Crystal & Case & Method & Remark & Result \\
\hline
(101) surface of α-cristobalite SiO$_{2}$ at a coverage of 4.9 NH$_{2}$ nm⁻² & reaction N-H* + ZrCp(NMe2)3 → N-Zr(C5H5)(NMe2)2* + HNMe2 (first ligand exchange), 1.63 nm² cell & HSE06-D3(BJ)//r2SCAN+rVV10 & not checked against measurements; the surface is metastable, as it has a lower form & adsorption energy before reaction (negative if bound) -0.96 eV; reaction energy (from the separated reactants to the separated products) -0.77 eV; reaction energy (from the separated reactants to the separated products, at the best site found) -0.89 eV; reaction energy (from the separated reactants to the adsorbed products, before desorption) -0.99 eV; desorption energy of the gaseous product 0.21 eV \\
Cl-covered Ge(110) & reaction Si2H6(g) + Cl* → SiH3* + SiH3Cl(g) (exchange with a surface group; the two bonds swap partners) at a surface Ge atom, 1.36 nm² cell & rev-vdW-DF2//r2SCAN+rVV10 & not checked against measurements; includes the strain of a crowded layer & adsorption energy before reaction (negative if bound) -0.37 eV; reaction energy (from the separated reactants to the separated products) -0.93 eV \\
(100) surface of β-ZrF$_{4}$ with one ZrF$_{4}$ unit added & ligand transfer F* + SiCl3(CH3) → Cl* + SiFCl2(CH3), which hands Cl to the added Zr atom (originally bonded to 6 F), 1.54 nm² cell & rev-vdW-DF2//r2SCAN+rVV10 & not checked against measurements & adsorption energy before reaction (negative if bound) -0.42 eV; reaction energy (from the separated reactants to the separated products) 0.01 eV; reaction energy (from the separated reactants to the adsorbed products, before desorption) -0.56 eV; desorption energy of the gaseous product 0.57 eV; reaction energy (from the separated reactants to the separated products, in the surface's lowest form found) -0.17 eV \\
AlF$_{3}$/α-AlF$_{3}$(01$\bar{1}$2) with one AlF$_{3}$ unit added & ligand transfer F* + TiCl4 → Cl* + TiFCl3, which hands Cl to the added Al atom (originally bonded to 5 F; already with 1 Cl in place of as many F), 1.92 nm² cell & ωB97M-V//r2SCAN+rVV10 & not checked against measurements & adsorption energy before reaction (negative if bound) -1.60 eV; reaction energy (from the separated reactants to the separated products) 0.28 eV; reaction energy (from the separated reactants to the adsorbed products, before desorption) -1.52 eV; desorption energy of the gaseous product 1.80 eV \\
β-phase Si$_{3}$N$_{4}$ (0001) surface functionalized with OH at 6.0 groups/nm² and NH at 6.0 groups/nm² & etch step (*N)Si(OH)3 + H2O(g) → *NH + Si(OH)4(g) (H2O breaking the last Si-N back bond; once the site has reacted with 2 H2O), 1.50 nm² cell & HSE06-D3(BJ)//r2SCAN+rVV10 & not checked against measurements; the reference surface relaxed to a lower form; the surface is metastable, as it has a lower form & adsorption energy before reaction (negative if bound) -0.62 eV; reaction energy (from the separated reactants to the separated products) 0.04 eV; reaction energy (from the separated reactants to the adsorbed products, before desorption) -1.10 eV; desorption energy of the gaseous product 1.15 eV \\
adsorbate-free Si(111) 2×2 reconstruction with adatoms and rest atoms & etch step CHF3(g) → CF2 (on 2 Si) + F (on 1 Si) + H (on 1 Si), with the surface's Si-Si parted (CHF3 breaking its C-F bond), 1.54 nm² cell & rev-vdW-DF2//r2SCAN+rVV10 & not checked against measurements & adsorption energy before reaction (negative if bound) -0.25 eV; reaction energy (from the separated reactants to the product) -2.67 eV \\
clean GaAs(110) surface & reaction Ga(C2H5)3(g) → Ga(C2H5)2* + C2H5* (dissociative adsorption; Ga(C2H5)2 goes to the As atom and C2H5 to the Ga atom) at two top atoms that face each other across a trough (bare Ga and bare As), 1.35 nm² cell & r2SCAN+rVV10 & not checked against measurements & adsorption energy before reaction (negative if bound) -1.33 eV; reaction energy (from the separated reactants to the product) -1.51 eV \\
clean, unpassivated diamond(100) (2 × 1) with non-buckled dimers & etch step CHF3(g) → CF2 (near the surface, with no covalent bond to it) + F (on 1 C) + H (on 1 C) (CHF3 breaking its C-F bond), 1.01 nm² cell & RPBE//r2SCAN+rVV10 & not checked against measurements; its electronic state is in doubt; r2SCAN+rVV10's magnetism here may be an artefact & adsorption energy before reaction (negative if bound) 0.14 eV; reaction energy (from the separated reactants to the product) -0.33 eV \\
clean anatase TiO$_{2}$(101) & reaction ZrCl4 → ZrCl3* + Cl* (dissociative adsorption), 1.16 nm² cell & RPBE//r2SCAN+rVV10 & not checked against measurements & adsorption energy before reaction (negative if bound) -0.22 eV; reaction energy (from the separated reactants to the product) -0.02 eV; reaction energy (from the separated reactants to the product, at the best site found) 0.09 eV \\
H-covered 4H-SiC(0001) with one adatom bound to each topmost Si & etch step (*C)3Si• + CF4(g) → (*C)3SiF + CF3(g) (the dangling bond taking F from CF4), 0.98 nm² cell & rev-vdW-DF2//r2SCAN+rVV10 & not checked against measurements; on the hexagonally stacked one of this polytype's two terraces & adsorption energy before reaction (negative if bound) -0.13 eV; reaction energy (from the separated reactants to the separated products) -0.99 eV; reaction energy (from the separated reactants to the adsorbed products, before desorption) -1.15 eV; desorption energy of the gaseous product 0.16 eV \\
(001)-oriented Si with an otherwise Cl-saturated 2×1 surface reconstruction & reaction SnCl2(g) → SnCl2* (addition to dangling bonds; the Sn atom bridges the two sites) at the two atoms of one dimer (bare Ge and bare Ge), 2.36 nm² cell & RPBE//r2SCAN+rVV10 & not checked against measurements; one of the step's bonds has already formed & adsorption energy before reaction (negative if bound) -0.01 eV \\
hydroxylated monoclinic-phase HfO$_{2}$ (001), bridging OH site density 7.6 per nm² & reaction O-H* + Ta(NtBu)(NEt2)3 → O-Ta(NtBu)(NEt2)2* + HNEt2 (first ligand exchange), 1.06 nm² cell & r2SCAN+rVV10 & not checked against measurements & adsorption energy before reaction (negative if bound) -1.70 eV; reaction energy (from the separated reactants to the separated products) -0.79 eV; reaction energy (from the separated reactants to the separated products, at the best site found) -2.61 eV; reaction energy (from the separated reactants to the adsorbed products, before desorption) -1.88 eV; desorption energy of the gaseous product 1.09 eV \\
clean InAs(001)-(2×4)β2 & reaction SiH4(g) → SiH3* + H* (dissociative adsorption) at the two atoms of one dimer (bare As and bare As), the dimer is a top one, 2.96 nm² cell & rev-vdW-DF2//r2SCAN+rVV10 & not checked against measurements & adsorption energy before reaction (negative if bound) -0.26 eV; reaction energy (from the separated reactants to the product) 0.12 eV \\
bare α-Al2O3(0001) & reaction Zr(NEtMe)4 → Zr(NEtMe)3* + NEtMe* (dissociative adsorption), 1.37 nm² cell & r2SCAN+rVV10 & not checked against measurements & adsorption energy before reaction (negative if bound) -6.55 eV; reaction energy (from the separated reactants to the product) -5.89 eV; reaction energy (from the separated reactants to the product, at the best site found) -6.35 eV \\
zinc-blende ZnS(110), with one H2S for each top Zn, a third of them split into SH and H & etch step *Zn + *SH + HCl(g) → *Zn-Cl + H2S(g) (HCl turning SH into H2S), 1.22 nm² cell & rev-vdW-DF2//r2SCAN+rVV10 & not checked against measurements; the reference surface relaxed to a lower form & adsorption energy before reaction (negative if bound) -0.33 eV; reaction energy (from the separated reactants to the separated products) -0.36 eV; reaction energy (from the separated reactants to the separated products, at the best site found) -0.37 eV \\